r²SCAN run on a-InGaZnO4 (low density, 5.53 g/cc), O atom (bonded to 1 In, 1 Ga and 2 Zn; 3.40 Å from the defect) at interstitial H (charge +1; as a hydroxyl; nearest metals In at 2.6 Å, In at 2.7 Å, Zn at 2.8 Å, Zn at 3.0 Å and In at 3.1 Å) (remark: not checked against measurements; a learned potential made the glass; without the cell's charged background, about 0.2 eV higher per unit of positive charge; with the core hole its sign may differ) finished: O 1s binding energy shift in the initial-state approximation, relative to the O mean in the pristine film = -0.10 eV, initial-state ΔBE(O 1s) vs. the same atom without the defect = -0.01 eV